Calculated properties

crystal & symmetry & method & net magnetic moment [μB/atom] \\
\hline
K$_{4}$Cs$_{2}$SbP & P4/mmm & r²SCAN+rVV10 & 0.00 \\